TaKO$_{3}$ in R$\bar{3}$ / GGA-PBEsol / energy per atom referenced to the Pm$\bar{3}$m structure: 42.29 meV/atom
LuF$_{3}$ in P$\bar{3}$m1 / r²SCAN / energy per atom referenced to the Pm$\bar{3}$m structure: -14.04 meV/atom
Mg3ZnO4 in R-3m / rigid-ion Morse (force field) / energy per atom referenced to the Pm$\bar{3}$m structure: -1.58 meV/atom
Zn$_{3}$V in Cmcm / LDA (remark: doubtful: it includes the strain energy of another functional's geometry) / energy per atom referenced to the Pm$\bar{3}$m structure: 125.3 meV/atom
SnNi$_{3}$ in P6$_{3}$/mmc / HSE (remark: doubtful: it includes the strain energy of another functional's geometry) / energy per atom referenced to the Pm$\bar{3}$m structure: 6.03 meV/atom
Pt$_{3}$Rh in Pmmm / SevenNet-l3i5 (machine-learned potential) / energy per atom referenced to the Pm$\bar{3}$m structure: -0.13 meV/atom